| crystal | space group | case | method | remark | result |
|---|---|---|---|---|---|
| amorphous In-Ga oxide (In:Ga = 1:5) | - | O atom (bonded to 1 In and 2 Ga at 1.88 to 2.06 Å), defect-free, quenched sample 7 | LAK on r2SCAN geometries | such values missed their lab check; a learned potential made the glass | ¹⁷O quadrupolar coupling constant C_Q 5.96 MHz |
| subsurface H_i in Pd(100) | - | H areal density 1.6 nm⁻², energetically preferred site between 2.15 and 4.3 Å deep | rev-vdW-DF2 | - | H solution energy relative to half a gas-phase H2 molecule (negative if exothermic) -0.03 eV |
| Ga-Zn-O in the amorphous phase (Ga:Zn at. ratio 1:5) | - | O atom (bonded to 1 Ga and 3 Zn; 3.14 Å from the defect) at an O vacancy holding two H (charge +2; as one H on metal and a hydroxyl; the missing O was bonded to 4 Zn; nearest metals Zn at 1.9 Å, Zn at 1.9 Å, Zn at 2.3 Å, Zn at 2.9 Å and Zn at 3.1 Å) | DFT-r2SCAN | not checked against measurements; a learned potential made the glass; without the cell's charged background, about 0.2 eV higher per unit of positive charge; with the core hole its sign may differ | initial-state chemical shift of the O 1s binding energy from its mean in the defect-free film 0.93 eV; initial-state O 1s core-level binding energy shift relative to the same atom in the defect-free structure 0.11 eV |
| the gas-phase ligand exchange Ti(CH3)Cl3 + SiH2I2 → Ti(CH3)Cl2I + SiH2ClI | - | - | ωB97X-D3(BJ) | - | r(Ti–Cl) of the reacting bond in the first reactant 2.17 Å; BO_Mayer(Ti–Cl) of the reacting bond in reactant 1 1.15; q_Hirshfeld(Ti) in the first reactant 0.45 e; length of the reacting Si–I bond in the second reactant 2.41 Å; MBO of the reacting Si–I bond in reactant 2 1.18; Hirshfeld partial charge on the Si atom of the second reactant 0.24 e |
| clean Ir(111) single-crystal surface | - | ordered monolayer of the phosphonic acid C6H2F5O3P (R-PO(OH)2 → RPO3H* + ½ H2, R = pentafluorophenyl), molecular coverage 3.93 nm⁻², 2 per periodic cell | r2SCAN+rVV10 on rev-vdW-DF2 geometries | not checked against measurements | Φ_bare 5.64 eV |
| amorphous In2O3 | - | O atom (bonded to 4 In; 3.03 Å from the defect) at an O vacancy holding one H (charge -1; as H on metal; the missing O was bonded to 4 In; nearest metals In at 1.9 Å, In at 2.2 Å, In at 2.4 Å, In at 2.4 Å and In at 3.4 Å) | LAK on r2SCAN geometries | such values missed their lab check; a learned potential made the glass; it may ionize in a larger cell; metals trap two of the electrons, and in HSE06 such forms are almost never as stable as charge +1; includes a lasting rearrangement of the glass | ¹⁷O quadrupolar coupling constant C_Q -1.63 MHz |
| amorphous phase of In-Ga-Zn-O with 3:2:1 cation stoichiometry | - | O atom (neighbours In at 2.11 Å (which has 6 O), In at 2.16 Å (6 O), In at 2.21 Å (6 O), Zn at 2.22 Å (5 O)), defect-free quenched configuration #6, spectral broadening 1 eV, measured ZnO peak used as the energy calibration standard | LAK with a full core hole on r2SCAN geometries | not checked against measurements; a learned potential made the glass | O K-edge absorption cross section at the 1st of 4 peaks 1.02 Mb; O K-edge XAS peak cross-section (peak 2 of 4) 0.69 Mb; O K-edge XANES peak cross-section (peak 3 of 4) 0.64 Mb; O K-edge XAS peak cross-section (peak 4 of 4) 0.64 Mb |
| amorphous phase of In-Ga-Zn-O with 2:1:1 cation stoichiometry | - | O atom (neighbours Ga at 1.87 Å (which has 4 O), In at 2.14 Å (6 O), In at 2.24 Å (5 O), In at 2.32 Å (4 O); 2.65 Å from the defect) at an O vacancy with one H 2.9 Å away (charge -1; as H on metal; the missing O was bonded to 2 In, 1 Ga and 1 Zn; the metals nearest to the vacant site are Ga at 1.6 Å, In at 1.9 Å, Zn at 2.3 Å, In at 2.3 Å and Zn at 3.0 Å) | LAK ΔSCF on r2SCAN geometries | not checked against measurements; a learned potential made the glass; it may ionize in a larger cell; metals trap two of the electrons, and in HSE06 such forms are almost never as stable as charge +1; without the cell's charged background, about 0.2 eV higher per unit of positive charge | O 1s chemical shift in binding energy, referenced to the average of all O sites in the defect-free film -0.35 eV |
| fivefold-coordinated site on GaF3(01-12) | - | reaction Ga* + 3 F* + 2 CF3COOH(g) → Ga vacancy + GaF(CF3COO)2(g) + 2 HF(g) at a top Ga atom (originally bonded to 5 F), 2.01 nm² surface cell | HSE06-D3(BJ)//r2SCAN+rVV10 | r2SCAN+rVV10 missed its lab check on which materials etch | ΔE_rxn per atom removed (overall reaction) 3.86 eV |
| hydrogenated amorphous silicon carbide (SiC:H) with 42% H (modelled as Si40C44H60) | - | reaction Si-H + CH3OH → Si-OCH3 + H2 of one molecule with one Si-H bond, at one 1.48 Å bond picked as typical, with the attacked Si bonded to 1 H, 1 C and 2 Si, and the leaving H to 1 Si | transition-state theory on r2SCAN+rVV10 | not checked against measurements; the glass is a bond-switching model; no tunnelling or back reaction | base-10 logarithm of the ZPE-inclusive rate prefactor in s⁻¹ at 900 °C 13.4 |
| bare GaAs(110) slab | - | etch step (*As)2(*AsH)GaBr → the surface without it + GaBr(g) (GaBr leaving; once the site has reacted with 1 HBr), 1.35 nm² surface cell | r2SCAN+rVV10 | - | dipole moment change Δμ_z per cell (z pointing out of the surface, after minus before the step, any volatile product removed) 0.22 e Å |
| rutile SnO2 | P42/mnm | F_O–Zn_Sn complex, charge 0, spin 1/2, about Cs symmetry, nucleus: F with 2 Sn at 2.11 to 2.12 Å, part of the defect, 3.33 Å from the atom with the most spin | DFT-HSE06 | - | Voronoi spin population of the atom -0.001 electrons |
| Ga-Zn-O in the amorphous phase (Ga:Zn at. ratio 2:1) | - | O atom (bonded to 3 Ga; 2.69 Å from the defect) at an O vacancy (charge +2; the missing O was bonded to 3 Ga; nearest metals Ga at 2.1 Å, Ga at 2.1 Å, Ga at 2.6 Å, Ga at 2.8 Å and Zn at 2.9 Å) | HSE06 on r2SCAN geometries | such values missed their lab check; a learned potential made the glass | ¹⁷O quadrupolar coupling constant C_Q 6.49 MHz |
| Mo(110) with half a monolayer of O adsorbed at three-fold hollows in a (2×1) pattern | - | C atom (bonded to 2 H and 2 C; one of 2 alike) of intact adsorbed BuOH, adsorbed at an areal density of 0.89/nm² | r2SCAN ΔSCF on r2SCAN+rVV10 geometries | not checked against measurements | initial-state part of the C 1s shift (relative to C bonded to 2 H and 2 C in gaseous BuOH, a mean over 2 such atoms, after adding the adsorbate-free surface's work function) 1.21 eV |
| amorphous phase of In-Ga-Zn-O with 1:2:1 cation stoichiometry | - | Ga atom (bonded to 5 O; to 4 O without the defect; 2.64 Å from the defect) at interstitial H (charge -1; as a hydroxyl; nearest metals Zn at 2.5 Å, Ga at 2.5 Å, Ga at 2.6 Å, Zn at 2.9 Å and Ga at 3.1 Å) | LAK on r2SCAN geometries | such values missed their lab check; a learned potential made the glass; it may ionize in a larger cell; metals trap two of the electrons, and in HSE06 such forms are almost never as stable as charge +1; includes a lasting rearrangement of the glass | nuclear quadrupole coupling constant C_Q of ⁷¹Ga 8.0 MHz |
| α-Al2O3 | R-3c | Ga on Al's site next to Zn on Al's site, charge 0, spin 1/2, about C1 symmetry, nucleus: O with 2 Al at 1.81 to 1.89 Å, 1 Zn at 1.91 Å and 1 Ga at 2.01 Å, 4.1 Å from the atom with the most spin | r2SCAN on HSE06 geometries | HSE06, which gave the structure, may spread the hole too far; in a test radical the isotropic part was over 25% off the all-electron value | isotropic ¹⁷O hyperfine constant A_iso -17.3 MHz; ¹⁷O anisotropic hfi parameter (A∥ − a)/2 -15.0 MHz |